[r²SCAN] Zr6ON in R-3: formation energy = -1.3 eV per atom
[r2SCAN+rVV10] NpSbTe in P4/nmm: formation energy = -1.1 eV per atom
[r²SCAN] RbKAgF4 in Cmcm: formation energy = -2.3 eV per atom
[r²SCAN] BaSr5Zn6 in Cmmm: formation energy = -0.2 eV per atom
[r2SCAN+rVV10] C14H13Cl2NO2S in P-1: formation energy = -0.2 eV per atom
[r2SCAN+U] BaUNbO6 in P-31c: formation energy = -3.3 eV per atom
[r2SCAN+rVV10] CsRbSnSe2S in C2/m: formation energy = -1.1 eV per atom
[r²SCAN] Sr2(CO3)2Cl in C2/m: formation energy = -2.2 eV per atom